Task: estimate the DFT (r2SCAN) result for CaAgCuCl4 (P21).
Answer: formation energy -1.50 eV per atom

Task: estimate the DFT (r2SCAN) result for triclinic Hf3MoN6 (P1, no. 1).
Answer: formation energy -1.40 eV per atom

Task: estimate the r2SCAN+rVV10 result for triclinic AgCo2InTe6 (P1, no. 1).
Answer: formation energy -0.18 eV per atom

Q: What does DFT (r2SCAN) give for monoclinic CInMg2 (P21/m, no. 11)?
A: The formation energy is -0.04 eV per atom.

Task: estimate the DFT (r2SCAN) result for GeRuSiO6 (P21).
Answer: formation energy -1.94 eV per atom

Q: What does r2SCAN+rVV10 give for monoclinic AgO6PSc2 (P21, no. 4)?
A: The formation energy is -2.83 eV per atom.

Q: What does DFT (r2SCAN) give for RuB3 (P-3m1)?
A: The formation energy is -0.19 eV per atom.

Task: estimate the DFT (r2SCAN) result for tetragonal TiV8 (I4/mmm, no. 139).
Answer: formation energy -0.01 eV per atom

Q: What does DFT (r2SCAN) give for Fe3Ga5O12 (P21)?
A: The formation energy is -1.91 eV per atom.

Q: What does DFT (r2SCAN) give for Mo4MnFe3Si4 (Pm)?
A: The formation energy is -0.32 eV per atom.

Task: estimate the DFT-PBEsol result for tetragonal CrMo2Si2 (P4/mbm, no. 127).
Answer: formation energy -0.27 eV per atom

Q: What does r2SCAN+rVV10 give for tetragonal AsNb9O25 (I-4, no. 82)?
A: The formation energy is -2.78 eV per atom.